[harmonic transition-state theory on RPBE//rev-vdW-DF2] the reaction MoO2I2* + H* → MoO2I* + HI* on Mo(321) precovered with 10.8 H per nm², 1.11 nm² cell (remark: the layer rearranges into a higher form than its reference, and a lower one may exist; it may split as it lands; the path's real top is probably higher; only an estimate, as no saddle converged; may be too fast, as any rise to the separated fragments isn't counted): log10 k_fwd (s⁻¹ per site, unit coverages) at 200 °C = -7.5, log10 k_fwd (s⁻¹ per site, unit coverages) at 300 °C = -3.8, log10 k_fwd (s⁻¹ per site, unit coverages) at 400 °C = -1.1
[harmonic transition-state theory on optB88-vdW//rev-vdW-DF2] reaction Rh(MeCp)(chd)* → Rh(cyclo[C(CH2)CHCHCHCH])(chd)* + H* on Rh(211) precovered with 7.3 CO per nm², 1.78 nm² cell, chd: 1,3-cyclohexadiene (remark: the same calculation in rev-vdW-DF2 missed its lab check on clean surfaces' barriers; the barrier may be too high, as the path starts above the reactants' lowest state; may be too fast, as any rise to the separated fragments isn't counted): log10 k_f(200 °C) in s⁻¹ = 8.0, log10 k_f(300 °C) in s⁻¹ = 8.7, log10 k_f(400 °C) in s⁻¹ = 9.2, log₁₀ of the reaction probability per gas-surface collision at 300 °C, without blocking by the layer = 0.0
[harmonic transition-state theory on rev-vdW-DF2] reaction Ru(CH2CHCHCH2)(PhEt)* → Ru(cyclo[C(CHCH3)CHCHCHCHCH])(CH2CHCHCH2)* + H* on Ru(0001) precovered with 1.3 PhEt per nm², 1.59 nm² cell, PhEt: ethylbenzene (remark: this method missed its lab check on clean surfaces' barriers; an adsorbate's ring lies on the surface, and has nearly left its metal; may be too fast, as any rise to the separated fragments isn't counted): log10 k_f(200 °C) in s⁻¹ = 9.1, log10 k_f(300 °C) in s⁻¹ = 9.7, log10 k_f(400 °C) in s⁻¹ = 10.1
[harmonic transition-state theory on r²SCAN+rVV10//rev-vdW-DF2] the reaction N2H4* → 2 NH2* on Ir(111) precovered with 1.9 acac per nm², 1.61 nm² cell, acac: acetylacetonate (remark: the same calculation in rev-vdW-DF2 missed its lab check on clean surfaces' barriers): log10 k_f(200 °C) in s⁻¹ = 10.1, log10 k_f(300 °C) in s⁻¹ = 10.4, log10 k_f(400 °C) in s⁻¹ = 10.7, 300 °C reverse rate constant per site at unit coverages, log10(k/s⁻¹) = 1.5
[harmonic transition-state theory on rev-vdW-DF2] reaction [CH3][N]1[Si]2[N]([CH3])[C]12[CH3]* → cyclo[C(CH3)N(CH3)SiN(CH3)]* on Ni/Si-terminated NiSi(010) (axes b < a < c) (remark: this method missed its lab check on barriers; further bonds break past the saddle): log10 k_f(200 °C) in s⁻¹ = 9.0, log10 k_f(300 °C) in s⁻¹ = 9.6, log10 k_f(400 °C) in s⁻¹ = 9.9, log10 of the reverse rate coefficient in s⁻¹ at 300 °C = 12.7
[harmonic transition-state theory on RPBE//rev-vdW-DF2] the reaction H2* → 2 H* on Al-terminated RuAl(100) precovered with 3.7 N(CH3)2 per nm², 1.07 nm² cell (remark: the layer rearranges into a lower form than its reference; the layer has a lower arrangement that the search missed; counts from the reactant's rearranged layer): log10 k_f(200 °C) in s⁻¹ = -1.6, log10 k_f(300 °C) in s⁻¹ = 0.3, log10 k_f(400 °C) in s⁻¹ = 1.6